Calculated properties

At the PBE level, CsCuTe [Cmcm] shows an energy of formation of -0.5 eV per atom.
At the r2SCAN level, Cs$_2$N$_2$SZn$_3$ [R-3m] shows an energy of formation of -0.3 eV per atom.
According to r2SCAN, Y2NiVO6 [P21/c] has an energy of formation of -3.0 eV per atom.
At the r2SCAN level, AgAsO$_2$ [C2] shows an energy of formation of -0.9 eV per atom.
According to r2SCAN, AgF$_4$Hg [P4/mbm] has an energy of formation of -1.5 eV per atom.
At the r2SCAN level, BFLiO$_4$P [P2$_1$] shows an energy of formation of -2.6 eV per atom.
At the r2SCAN level, AuErPt$_2$ [P4/mmm] shows an energy of formation of -1.0 eV per atom.
At the r2SCAN level, Li3SbS4 [R3c] shows an energy of formation of -0.9 eV per atom.
At the r2SCAN level, La2Hf2Ta2N5 [R-3m] shows an energy of formation of -1.5 eV per atom.
At the r2SCAN level, NbPbS$_3$ [P2] shows an energy of formation of -1.0 eV per atom.
At the r2SCAN level, CGeV$_2$ MAX phase shows an energy of formation of -0.5 eV per atom.
At the r2SCAN+rVV10 level, Eu$_3$O$_8$P$_2$ [P-3] shows an energy of formation of -3.0 eV per atom.
At the PBE level, F$_6$Mn$_2$Na [P-31c] shows an energy of formation of -2.5 eV per atom.
At the r2SCAN level, AsMnO$_7$V [P1] shows an energy of formation of -1.9 eV per atom.
At the r2SCAN+rVV10 level, AlCs$_2$S$_4$Sc [C2] shows an energy of formation of -1.7 eV per atom.
According to r2SCAN, Co$_7$Si$_6$U$_4$ [Im-3m] has an energy of formation of -0.4 eV per atom.
According to r2SCAN, Li7W4N8 [R-3m] has an energy of formation of -0.8 eV per atom.
According to PBE, Ag$_2$S$_8$Se$_7$ [C2] has an energy of formation of 0.1 eV per atom.
According to PBE, FeSe$_2$Tl [C2/m] has an energy of formation of -0.4 eV per atom.
According to r2SCAN+rVV10, CdHg$_2$O$_3$ [Ama2] has an energy of formation of -0.7 eV per atom.
At the r2SCAN+rVV10 level, F$_6$NaNi$_2$Rb [R32] shows an energy of formation of -2.6 eV per atom.
At the r2SCAN0 level, F$_6$LiLuRb$_2$ [Fm-3m] shows an energy of formation of -3.7 eV per atom.
According to r2SCAN, As$_2$Li$_2$Si [Ibam] has an energy of formation of -0.5 eV per atom.
At the PBE level, AlB$_2$Os$_5$W$_2$ [P4/mbm] shows an energy of formation of -0.2 eV per atom.